SiTi (space group Pnma), freestanding 1.09 nm thick membrane with (010) surface orientation, made, 6-layer slab; PBEsol on rescaled r2SCAN geometries (remark: this method missed its lab check on elements' work functions); Φ: 4.01 eV
epitaxial Nb film lattice-matched in plane to bare W-terminated WC(0001), 3 monolayers; r2SCAN+rVV10; surface work function: 4.79 eV; d_min between first-ML atoms and substrate W: 2.80 Å; average Bader charge of the first-layer atoms: 0.20 e; surface-layer spin moment per atom, magnitude, from Hirshfeld analysis: 0.00 μ_B; top-layer d-band center, ε_d − E_F: 0.91 eV